When the loss of one H atom from adsorbed BHF2 to the Mo(321) surface, leaving BF2* and H* is calculated with RPBE//rev-vdW-DF2, the energy barrier for the surface reaction from the adsorbed initial state is 0.01 eV and the transition-state energy referenced to the vapor-phase reactant is -0.51 eV.
When an O atom (bonded to 2 In and 2 Ga at 2.00 to 2.20 Å) in amorphous In-Ga oxide (In:Ga = 1:2) (defect-free, quenched sample 1) is calculated with HSE06 on r2SCAN geometries (remark: such values missed their lab check; a learned potential made the glass), the nuclear quadrupole coupling constant C_Q of ¹⁷O is -1.96 MHz.
We ran ωB97M-V//r2SCAN+rVV10 on NH2 on the fully Si–H terminated 4H-SiC(0001) surface (coverage 1.02 × 10¹⁴ cm⁻², molecular state) (remark: not checked against measurements; at best metastable, as a reacted form is lower in r2SCAN+rVV10) and found that its adsorption energy (negative if bound) is -0.12 eV.
We ran r2SCAN+rVV10//rev-vdW-DF2 on CH2C(C)CH adsorbed on Si-terminated t-MoSi2(112) (remark: the same calculation in rev-vdW-DF2 missed its lab check; the surface itself rearranges) and found that its energy of formation from CH4(g) and H2(g) is 4.62 eV.
When the Mo-N pair (Mo on Cu's site and interstitial N) in Cu [Fm-3m] (108-site supercell, 1.84 Å apart, sharing 4 host neighbours, N beside 5 Cu) is calculated with r²SCAN, the closest N-Cu contact is 1.93 Å.
We ran r²SCAN on an N dangling bond (backed by two Si) with added H near the interface of nitrided SiO2 on Si(110) (distance from interface 2 into the Si: 0.2 Å) (remark: one site in one model; this method missed its lab check) and found that its N–H interatomic distance, q = 0 is 1.016 Å, its ν̃_harm(N-H), charge state 0 is 3440 1/cm, its anharmonic N-H stretch vibration wavenumber, q = 0 is 3253 1/cm, its harmonic ν̃(N–D) for defect charge 0 is 2514 1/cm and its N-D stretch frequency including anharmonicity, defect charge 0 is 2414 1/cm.
When the reaction CoCp(CO)* → Co(CO)* + (Cp)* on Si-terminated CoSi2(111) is calculated with rev-vdW-DF2 (remark: this method puts whole depositions too far uphill), the reaction energy at infinite separation of the adsorbed species is -0.32 eV.
We ran GGA-PBEsol on AuCu3-type ScGa3 (remark: not checked against measurements) and found that its Fermi surface area (both spin channels included) is 33.7 Å⁻², its average carrier speed at the Fermi level is 9.00 ×10⁵ m/s and its DOS at EF is 0.451 states/(eV atom).
When H2PO4⁻ binding to [Ga(H2O)6]³⁺ in water (giving [Ga(H2PO4)(H2O)5]²⁺ + H2O) (ligand, in any protonation state: phosphate) is calculated with DLPNO-CCSD(T)/CBS//B3LYP-D4 plus ωB97M-V/SMD solvation with no outer waters (remark: the same calculation in ωB97M-V/SMD missed its lab check; the method's mean absolute error on like measurements is 9.5 log units), the lg K for complex formation at 25 °C is 11.9.
We ran ωB97M-V//r2SCAN+rVV10 on the reaction GeH4(g) + Cl* → GeH3* + HCl(g) (exchange with a surface group; the two bonds swap partners) at a surface Si atom on Cl-passivated Si(001)-(2×1) (periodic surface cell, 2.36 nm²) (remark: not checked against measurements; includes a rearrangement after desorption) and found that its product desorption energy is -0.08 eV.
When cyclo[CH(SiI3)CHCHCHCH]* → cyclo[CH(SiI2)CHCHCHCH]* + I* on the Si-terminated (10-12) surface of NbSi2 is calculated with harmonic transition-state theory on rev-vdW-DF2 (remark: this method missed its lab check on barriers; a bond is so stretched that an adsorbate may be little more than its pieces; the surface itself rearranges; the barrier may be too low, as DFT didn't follow the whole path), the log10 of the backward rate constant in site⁻¹ s⁻¹ at 300 °C and unit coverages is -7.6.
When zinc blende AlN with Lu on 16.7% of the cation sites (stress-free, one quasi-random Al40Lu8N48 cell) is calculated with r2SCAN+rVV10 (remark: the same calculation in HSE06 missed its lab check), the theoretical Eg (counting any defect levels) is 3.47 eV.
When the reaction Ru(chd)(CO)3 → Ru(chd)(CO)2* + CO (Ru(chd)(CO)3 = tricarbonyl(1,3-cyclohexadiene)ruthenium) at a full inhibitor layer of acetic acid (bound by AcOH + OH* → C2H3O2* + H2O; 0.7 per nm²) on methylated a-SiO2 slab modeling SiOCH, bearing 2.8 Si-CH3 groups and 1.4 OH groups per nm² (1.45 nm² surface unit cell, gas-phase pressure of 10 Pa) is calculated with transition-state theory on HSE06-D3(BJ)//r2SCAN+rVV10 (remark: not checked against measurements; one patch of a glass that a learned potential made; the slab may have a lower form; with estimated vibrations), the kB T² d ln k_des/dT for the gaseous product at 250 °C is 0.23 eV and the log10 k in s⁻¹ for the product desorption step at 250 °C is 12.4.
When the gas-phase reaction SiCl3(OSiH3) → SiCl2(OSiH3) + Cl is calculated with a collision-limit estimate on ωB97M-V//PBE0-D3(BJ) (remark: not checked against measurements), the log10 of an upper bound on the high-pressure rate constant in s⁻¹ at 200 °C is -35.0, the log10 of an upper bound on the high-pressure rate constant in s⁻¹ at 300 °C is -25.8 and the log10 of an upper bound on the high-pressure rate constant in s⁻¹ at 400 °C is -19.4.
We ran r2SCAN on HSE06 geometries on a vacancy of Zr in HfZrO4 [Pc] (polar orthorhombic phase, Hf and Zr in alternate (001) planes, charge -3, spin 1/2, about C1 symmetry, nucleus: O with 1 Hf at 2.12 Å, 1 Zr at 2.13 Å and 1 O at 2.20 Å, with the most spin) (remark: this charge is never the stable one; in a test radical the isotropic part was over 25% off the all-electron value) and found that its ¹⁷O isotropic hyperfine coupling constant is -92.3 MHz and its A_dip(¹⁷O) (A∥ = A_iso + 2A_dip) is -118 MHz.
We ran r²SCAN on an O atom (bonded to 3 In and 1 Ga; 3.03 Å from the defect) at interstitial H (charge -1; as a hydroxyl; nearest metals Ga at 2.4 Å, Zn at 2.6 Å, In at 2.7 Å, Ga at 2.8 Å and In at 2.9 Å) in amorphous oxide with a metal composition of In:Ga:Zn = 3:2:1 (remark: not checked against measurements; a learned potential made the glass; it may ionize in a larger cell; metals trap two of the electrons, and in HSE06 such forms are almost never as stable as charge +1; without the cell's charged background, about 0.2 eV higher per unit of positive charge; with the core hole its sign may differ) and found that its initial-state chemical shift of the O 1s binding energy from its mean in the defect-free film is 0.28 eV and its initial-state contribution to the O 1s binding energy shift, referenced to the same atom with no defect present is 0.09 eV.
When the reaction [C4H12NSi]* + Mo(CO)6 → [C4H12NSi]Mo(CO)5* + CO at a full inhibitor layer of bis(dimethylamino)dimethylsilane (bound by SiMe2(NMe2)2 + H* → SiC4H12N* + C2H7N; 1.8 per nm²), less one molecule per cell, on OH-terminated amorphous Al2O3 (7.2 OH nm⁻²) (simulation cell cross-section 1.11 nm²) is calculated with r2SCAN+rVV10 (remark: not checked against measurements; one patch of a glass that a learned potential made; the slab has a lower form), the ΔE‡ relative to the separated reactants is 0.81 eV, the activation energy Ea referenced to the adsorbed state is 1.60 eV, the E(adsorbed products) − E(separated reactants) is 0.17 eV and the overall reaction energy, separated reactants to separated products is 0.25 eV.
We ran ωB97M-V without VV10//ωB97X-D3(BJ) on gaseous Ga(hfac) (name: (hexafluoroacetylacetonato)gallium) and found that its electric dipole moment is 0.71 D.
When a Zn atom (bonded to 4 O; 2.76 Å from the defect) at interstitial H (charge +1; as a hydroxyl; nearest metals Zn at 2.4 Å, In at 2.5 Å, Zn at 2.8 Å, Zn at 2.9 Å and Ga at 3.2 Å) in a-InGaZnO4 (low density, 4.75 g/cc) is calculated with r²SCAN (remark: not checked against measurements; a learned potential made the glass; includes a lasting rearrangement of the glass; without the cell's charged background, about 0.2 eV higher per unit of positive charge; with the core hole its sign may differ), the initial-state chemical shift of the Zn 1s binding energy from its mean in the defect-free film is -0.21 eV and the initial-state contribution to the Zn 1s binding energy shift, referenced to the same atom with no defect present is 0.20 eV.
When substitutional Fe in cubic diamond (C) is calculated with r2SCAN with HSE06 band edges (remark: such peaks were too low in GaN; this method missed its lab check on levels), the free-to-bound emission peak (radiative hole capture, initial q = -1) is 3.95 eV.
We ran RPBE ΔSCF on r2SCAN+rVV10 geometries on a Si atom (in C6H15O3Si; bonded to 3 O, and to Ru of the surface) of reacted Si(OEt)4 (split into C6H15O3Si (on Al and Ru) and C2H5O (on Al and Ru)) on RuAl(110) (clean surface) (θ = 1.00 nm⁻²) (remark: its lab check passed, but had no case like this; other products may be lower) and found that its EB(Si 2p3/2) (EF = 0, calibrated to one experimental line) is 101.29 eV.
We ran PBE0-D3(BJ)//ωB97X-D3(BJ) on the gas-phase ligand exchange PtCl2(CO)2 + Al(CH3)3 → Pt(CH3)Cl(CO)2 + Al(CH3)2Cl (remark: not checked against measurements) and found that its heat of reaction ΔH at 298 K is -106.4 kJ mol⁻¹.
We ran r2SCAN+rVV10 on the reaction N-AlMe2* + NH3 → N-AlMe(NH2)* + CH4 (co-reactant's ligand exchange; following N-H* + AlMe3 → N-AlMe2* + CH4; the grafted Al is bonded to one N and two NH2 of the surface) on β-Si3N4(0001) with 6.0 surface NH2 and 6.0 surface NH species per square nanometre (periodic surface cell, 1.50 nm²) (remark: this method missed its lab check on barriers) and found that its Ea (relative to the adsorbed state) is 1.67 eV, its ΔETS with reactants at infinite separation as reference is 1.26 eV and its energy barrier of the reverse surface reaction, from adsorbed products is 2.29 eV.
We ran r²SCAN on the I2 stacking fault on (0001) in Ti [P63/mmc, hexagonal] (remark: rough) and found that its dilatation normal to the fault plane is 0.08 Å.
When the gas-phase reaction HfI4 + SiH(NH2)3 → HfHI3 + SiI(NH2)3 (second reactant: a molecular model of a hydride on nitride; surface modeled: silicon nitride) is calculated with transition-state theory with Eckart tunneling on ωB97M-V//ωB97X-D3(BJ) (remark: not checked against measurements; in ωB97M-V at 300 °C it's limited by the products' separation, so only an upper bound; another of the model's groups binds in the highest saddle, which may lie too low; overstated, as the saddle lies below the reactants), the log10 P_rxn (per collision, T = 100 °C, high-pressure limit) is -11.1, the log10 P_rxn (per collision, T = 200 °C, high-pressure limit) is -8.4, the log10 P_rxn (per collision, T = 300 °C, high-pressure limit) is -6.8 and the log10 P_rxn (per collision, T = 400 °C, high-pressure limit) is -6.3.
We ran r2SCAN+rVV10 on wurtzite GaN co-doped with Ca (16.7% of cation sites) and Nb (8.33% of cation sites) (cell and ions relaxed to zero stress, single Ga36Ca8Nb4N48 SQS cell) and found that its CN_eff(Ga) is 3.9, its average bond length of Ga is 1.956 Å, its CN_eff(Ca) is 4.0, its average bond length of Ca is 2.264 Å, its CN_eff(Nb) is 3.8 and its average bond length of Nb is 1.951 Å.
We ran r²SCAN on an interstitial O2 molecule in amorphous In-Zn oxide (In:Zn = 2:1) (charge -2, as a peroxide ion, with O bonded to In at 2.16 Å, In at 2.22 Å, and O bonded to In at 2.21 Å, In at 2.30 Å, In at 2.35 Å) (remark: a learned potential made the glass; in a larger cell the conduction band may take its electrons) and found that its d(O–O) is 1.455 Å, its highest harmonic wavenumber of the defect with the host atoms frozen is 932 1/cm and its average net Bader charge on that O is -0.71 e.
We ran optB88-vdW//rev-vdW-DF2 on the reaction RuCp2* → Ru(cyclo[CCHCHCHCH])(Cp)* + H* on Ru(0001) precovered with 1.3 (Cp) per nm² (cell cross-section 1.59 nm^2) (remark: the same calculation in rev-vdW-DF2 missed its lab check on clean surfaces' barriers; it binds differently on the clean surface) and found that its transition-state destabilisation relative to the clean surface, both energies referenced to the gas (positive = less stable) is 0.21 eV.
We ran r2SCAN with semicore states on a Zn atom (bonded to 4 O at 1.92 to 2.01 Å) in amorphous oxide with a metal composition of In:Ga:Zn = 1:1:2 (defect-free, melt-quenched sample 2) (remark: such values missed their lab check; a learned potential made the glass) and found that its ⁶⁷Zn C_Q is 21.6 MHz.
We ran GGA-PBEsol on wurtzite GaN with Ca on 8.33% of the cation sites and Hf on 8.33% of the cation sites ((0001) film at +2% biaxial strain, one quasi-random Ga40Ca4Hf4N48 cell) (remark: not checked against measurements) and found that its a-axis length is 3.331 Å and its lattice constant c is 5.153 Å.
When polar orthorhombic (Pca21) Hf0.5Zr0.5O2 with Y on 6.25% of the cation sites and compensating vacancies on 1.56% of the O sites (stress-free, one quasi-random Hf15Zr15Y2O63 cell, uniform polarization reversal with the polar and spacer layers swapping roles) is calculated with r2SCAN+rVV10, the volume per cation at the transition state is 33.85 Å³ and the theoretical Eg (at the transition state) is 4.10 eV.
When half-Heusler MgCuSn is calculated with GGA-PBEsol (remark: not checked against measurements), the Fermi surface area (both spin channels included) is 28.8 Å⁻², the average carrier speed at the Fermi level is 10.8 ×10⁵ m/s and the DOS at EF is 0.335 states/(eV atom).